DFT results

HfZrGe2O8 (space group I-4m2) was studied in r2SCAN+D3(BJ)-ATM, where its theoretical energy band gap equals 5.13 eV.
Within revM11, pyrite-type silicon(IV) oxide is found to have a theoretical energy band gap of 12.94 eV. In the lab, SiO2 (phase not stated) shows a band gap of 9.0 eV (indirect).
Within PET-OMAD-S (machine-learned potential), Cd2AgGaTe4 (space group I-42m) is found to have a stiffness matrix element C44 of 21.95 GPa, a ν (Hill average) of 0.335, a polycrystalline longitudinal elastic wave velocity v_l of 3.324 km/s, a v_t (polycrystal) of 1.654 km/s and an elastic Debye temperature θ_D of 173.9 K.
GaAl2N3 (space group I4/mmm) (-1.6% equibiaxial strain in (001)) was studied in PBEsol, where its V/N equals 8.5 Å^3/atom.
Within HSE06, TaTi3CN (space group Imm2) is found to have a theoretical energy band gap of 0.00 eV.
Within HSE06, La4S2TeSeH4 (space group C2/m) is found to have a theoretical energy band gap of 2.70 eV.
Within PBEsol, TaRuNiZn (space group F-43m) is found to have a heat of formation of -0.24 eV per atom.
alpha-tungstia (space group P4/nmm) (strained +1.5% in shear between [001] and [110]) was studied in r2SCAN0, where its theoretical energy band gap equals 2.79 eV. Experimentally, unstrained WO3 (P21/c) has a band gap of 2.7 eV.
Within optB88-vdW, Ag2AsS3 (space group Imm2) (-1.5% equibiaxial strain in (100)) is found to have a strain energy of 2.239 meV/atom and a mean in-plane stress σ_∥ (positive = tensile) of -1.027 GPa.
BaAgO2 (space group C2/m) (lattice parameters set to SrAgO2 values) was studied in PBEsol, where its average nearest-neighbor distance ⟨d_NN⟩ equals 2.127 angstrom and its average nearest-neighbor distance at the 6-coordinate Ba site equals 2.547 angstrom.
Ce2AuZnSi2 (space group P-6m2) was studied in AM05+U+SOC, where its net magnetic moment μ equals 0.15 μB/atom.
Within optB86b-vdW, WMo2S4Te2 (space group Cm) (+2% strain along [010], no Poisson relaxation) is found to have a theoretical E_g (direct) of 1.145 eV.
Al3N2P (space group P3m1) was studied in HSE06, where its stiffness matrix element C33 equals 294.9 GPa, its stiffness matrix element C44 equals 67.42 GPa, its ν (Hill average) equals 0.267, its theoretical Vickers hardness (H_v, empirical model) equals 12.19 GPa, its polycrystalline longitudinal elastic wave velocity v_l equals 9.306 km/s and its v_t (polycrystal) equals 5.249 km/s.
AlGa2PO7 (space group Cm) was studied in r2SCAN, where its calculated density equals 4.353 g/cm3, its average nearest-neighbor distance ⟨d_NN⟩ equals 1.693 angstrom, its a equals 6.271 angstrom, its unit-cell edge length b equals 7.932 angstrom, its lattice constant c equals 5.006 angstrom and its interaxial angle β in the conventional cell equals 108.6 deg.
Nb4C3N (space group P4/mmm) was studied in PBEsol, where its mean density of states in a window of roughly ±0.2 eV centred on E_F equals 0.388 states/eV per atom, its G_Hill equals 198.0 GPa, its VRH-averaged elastic modulus E equals 493.3 GPa, its stiffness matrix element C11 equals 565.6 GPa, its stiffness matrix element C12 equals 280.7 GPa and its stiffness matrix element C13 equals 133.0 GPa.
Within PBEsol, InGa3SbAs3 (space group Amm2) (at 0.5 GPa) is found to have a V/N of 25.2 Å^3/atom.